Calculated properties

CoAsO4(110) [Imma] (8.0 Å slab) was studied in PET-OMat-S (machine-learned potential), where its surface energy equals 0.73 J/m2.

Within PBEsol, MgMo2Si2(100) [P4/mbm] (6.6 Å slab) is found to have a work function of 4.38 eV.